First-principles data

rev-vdW-DF2 gives CCCHCC on Al/Ni-terminated NiAl(110) a sum of net atomic Bader charges over the adsorbate of -2.34 e, a work function change upon adsorption at one adsorbate per 0.94 nm² of -0.31 eV and a highest harmonic vibrational frequency of the adsorbate of 3028 1/cm. r2SCAN with half a core hole predicts that an O atom (neighbours In at 1.99 Å (which has 5 O), In at 2.06 Å (5 O), In at 2.17 Å (6 O)) in amorphous InGaO_x (In/Ga = 3/1) (defect-free, quenched sample 4, 1 eV broadening, energy scale calibrated to ZnO's measured peak) (remark: not checked against measurements; a learned potential made the glass) has an O K-edge XANES peak height (absolute cross section, peak 1 of 2) of 1.05 Mb and a X-ray absorption cross-section σ at the 2nd of 2 O K-edge peaks of 0.96 Mb. LAK + Boltzmann transport with a constant mean free path gives Ca2Cu6P5 in I4/mmm, No. 139 (r2SCAN structure) (remark: the same calculation in r2SCAN missed its lab check) a Hall carrier density at 295 K from the absolute value of the average Hall coefficient of 0.479 ×10²² cm⁻³ and a Hall mobility per nm of mean free path at 295 K of 3.81 cm²/Vs. CCSD(T)//PBE0-D3(BJ) gives the gas-phase reaction [InCl3]2 → 2 InCl3 a Δ_dissH(298 K) of 124.8 kJ/mol. ωB97M-V/SMD//B3LYP-D4 with 12 explicit outer waters plus a DLPNO-CCSD(T) correction found without them gives the anation of [SnCl3(H2O)3]⁺ by Cl⁻ to yield [SnCl4(H2O)2] and H2O in aqueous medium (remark: the same calculation in ωB97M-V/SMD missed its lab check; the method's mean absolute error on like measurements is 2.3 log units) a log10 of the association constant at 25 °C of 0.7. r2SCAN on HSE06 geometries gives vanadium (V, which isn't a vacancy) on Si's site in diamond cubic Si in Fd-3m (charge 0, spin 1/2, about D2d symmetry, nucleus: V with 4 Si at 2.45 to 2.46 Å, part of the defect and with the most spin) (remark: transition-metal guests' couplings missed their lab check; the ground state is unsure; sensitive to the k-mesh; the orbital term is left out, and may be large) an isotropic part of the ⁵¹V A tensor of 69.5 MHz and a ⁵¹V anisotropic hyperfine coupling constant b (A∥ = A_iso + 2b) of -59.5 MHz. hybrid DFT (HSE06) gives Cr at the Ga position (Cr_{Ga}) in InGaZnO4 in P2/m, No. 10 (Ga and Zn ordered in rows, charge +2, spin 1/2, about Cs symmetry, nucleus: Ga with 5 O at 1.86 to 2.10 Å, 3.33 Å from the atom with the most spin, mean of 2 alike) (remark: the isotropic part lacks core polarization) an A_iso(⁶⁹Ga) of 6.29 MHz and a Ga-69 dipolar hyperfine constant A_dip (A∥ = A_iso + 2A_dip) of 0.42 MHz. transition-state theory on HSE06-D3(BJ)//r2SCAN+rVV10 gives the reaction [C3H8Si]H* + RuO4 → [C3H8Si]ORuO2(OH)* at a full inhibitor layer of (dimethylamino)trimethylsilane (bound by SiMe3(NMe2) + H* → SiC3H9* + C2H7N; 2.8 per nm²) on OH-terminated amorphous SiO2 (4.1 OH nm⁻²) (1.45 nm² cell, gas at 10 Pa) (remark: not checked against measurements; an unconfirmed saddle; one patch of a glass that a learned potential made; the slab has a lower form; with estimated vibrations) an Arrhenius activation energy of the reaction from the adsorbed state at 250 °C of 1.02 eV, a log10 of the forward rate constant from the adsorbed state (s⁻¹) at 250 °C of 2.2, a decadic logarithm of the reverse reaction rate constant, k in s⁻¹, at 250 °C of -7.7 and a lg(rf / s⁻¹) per site, reverse reaction excluded, T = 250 °C of -6.2. scalar-relativistic r2SCAN predicts that a free pair of neutral lithium and technetium atoms (lowest electronic state found, spin-unrestricted) has a ⟨S^2⟩ at 0.8 Å separation of 2.02, a ⟨S^2⟩ at 0.9 Å separation of 2.03, a ⟨S^2⟩ at 1 Å separation of 2.04, a ⟨S^2⟩ at 1.1 Å separation of 2.06, a ⟨S^2⟩ at 1.2 Å separation of 2.10 and a ⟨S^2⟩ at 1.3 Å separation of 2.23. ωB97M-V//ωB97X-D3(BJ) predicts that the electron-induced loss of a singly charged bromine cation from gas-phase MnBr3 leaving neutral MnBr2 and 2 free electrons (remark: not checked against measurements) has a thermodynamic threshold energy at 0 K of 12.70 eV. rev-vdW-DF2 predicts that the decomposition of adsorbed BOC(CH3)(CHC(CH3)(O)) to adsorbed acetylacetonate and adsorbed atomic boron on the (111) surface of rhodium (acac: acetylacetonate) (remark: a much lower path may exist) has a B–O distance in the transition state, breaking bond of 2.04 Å, a magnitude of the TS imaginary frequency with the slab atoms held fixed of 75 1/cm, a net atomic Bader charges summed over the adsorbate in the transition state of -0.30 e and a ΔE_ZPE‡ for the forward reaction of -0.05 eV. transition-state theory on optB88-vdW//r2SCAN+rVV10 predicts that the reaction O-H* + HfCp(NMe2)3 → O-Hf(NMe2)3* + CpH (HfCp(NMe2)3 = (cyclopentadienyl)tris(dimethylamido)hafnium) on OH-terminated amorphous HfO2 (6.7 OH nm⁻²) (1.19 nm² cell, gas at 10 Pa) (remark: r2SCAN+rVV10 missed its lab check on sticking probabilities; a higher saddle may lie on the way; crowded by its periodic images; includes a rearrangement of the surface; one patch of a glass that a learned potential made; other bonds change too; with estimated vibrations) has a log10 of the net rate per site in s⁻¹ at 150 °C, ignoring competing reactions of 1.2, a log10 of the net rate per site in s⁻¹ at 250 °C, ignoring competing reactions of 0.0, a log10 of the net rate per site in s⁻¹ at 350 °C, ignoring competing reactions of -1.2 and a log10 of the net rate per site in s⁻¹ at 450 °C, ignoring competing reactions of -2.0. r2SCAN-D4//ωB97X-D3(BJ) gives the CH2Br⁻ + F dissociation channel of electron attachment to an isolated CH2FBr molecule (remark: not checked against measurements) a thermodynamic threshold energy at 0 K of 3.83 eV. DFT (r2SCAN) gives oxygen interstitial defect in a-In-Ga-O, In/Ga = 1/5 (at a site where it rests at charge 0 as a peroxide ion, with O bonded to Ga at 1.97 Å, Ga at 2.01 Å, and O bonded to Ga at 1.92 Å, Ga at 2.02 Å, Fermi level at the conduction band minimum, against ½O2) (remark: a learned potential made the glass; not checked against measurements, and a related check on crystals missed; one site in one model) an energy required to form the defect in charge state 0 of 0.82 eV and an energy required to form the defect in charge state -2 of -1.32 eV. ωB97M-V//r2SCAN+rVV10 gives CH4 adsorbed on hydroxylated rutile SnO2(110), with 4.7 terminal OH and 4.7 bridging OH per nm² (coverage 0.78 per nm², intact) (remark: not checked against measurements; depends on the slab's thickness) an adsorption energy E_ads (negative = exothermic) of -0.17 eV. CCSD(T)//ωB97X-D3(BJ) gives the reaction IrOI(g) + e⁻ → IrO⁺(g) + I(g) + 2e⁻ (remark: not checked against measurements; some of this molecule's thresholds have a large triples correction; a ground state's spin is unsure) a thermodynamic threshold energy at 0 K of 12.25 eV.